Crystal; Symmetry; Case; Theory; Remark; Calculated energy band gap [eV]
calcium lead bromide Ca2PbBr6; P-31m; (10-10) face, 18.9 Å film; DFT-LDA; -; 3.4
actinium lanthanum sulfide AcLaS4; -; thin film exposing the (010) face, about 8 Å thick (on the ordered crystal's own axes), with Lu for the outermost Ac; HSE06 hybrid DFT; -; 2.1
CaPdPtGe2; P4/nmm; -; HSE06 hybrid DFT; -; 0.0
intermetallic TiMnAl2; P4/mmm; (1 1 0) face, 5.9 Å film; GGA-PBEsol; -; 0.0
intermetallic Nb3WMo2; Cmmm; (1 0 0) face, 4.5 Å film; HSEsol; -; 0.0
VFe2Pt2; -; (001) film, about 8 Å thick ({110} on the underlying tetragonal axes), with Ni for the outermost Pt; GGA-PBEsol; doubtful; 0.0
rock-salt plutonium monotelluride; -; -; GGA-PBEsol; -; 0.0
Bi2SSe2; Pnma; -; HSE06 hybrid DFT; -; 1.6
sodium gallium aluminum oxide Na2GaAlO4; I-4; -; HSE06 hybrid DFT; -; 5.2
tantalum vanadium carbide TaV5C4; C2/m; (1 0 0) face, 12.3 Å film; GGA-PBEsol; -; 0.0
CN2Zr8; C2/m; (0 1 0) face, 11.5 Å film; HSE06 hybrid DFT; -; 0.0
intermetallic TiV3; Cmcm; -; HSE06 hybrid DFT; -; 0.0
intermetallic Sc2GaSn3; I41/amd; (1 0 1) face, 8.2 Å film; HSE06 hybrid DFT; -; 0.0
Cu3AlIn2Se6; C2; -; r2SCAN+D3(BJ); -; 0.7
RbLiZnO2; C2/m; -; HISS; -; 4.7
BIrNSr; P4/nmm; -; HSE06 hybrid DFT; -; 0.0
Br3INa; P-1; (0 0 1) face, 16.1 Å film; TM; -; 1.9
GeK2MgS4; I-42m; (1 0 0) face, 3.8 Å film; mBEEF; -; 3.2
Nb2Se8ICl; P1; -; r2SCAN+D3(BJ); -; 0.0
barium copper silver oxide Ba2Cu3AgO4; C2/m; -; MS2; -; 1.7
InAlTe3; P21/c; -; GGA-PBEsol; -; 0.6
intermetallic ZrRhCuIn; F-43m; -; HSE06 hybrid DFT; -; 0.0
intermetallic MgYAl; P-62m; (10-10) face, 12.6 Å film; HSE12s; -; 0.0
Zn4SSeTe2; P-4m2; -; HSE06 hybrid DFT; -; 1.9